DFT results

M-YTaO4 [C2/c], Mo substituting for Ta, 25% Mo; HISS; calculated energy of the lowest unoccupied state relative to the highest occupied state 3.006 eV; net μ_spin per cell 1 μ_B; highest spin magnetic moment among all atomic sites 0.565 μ_B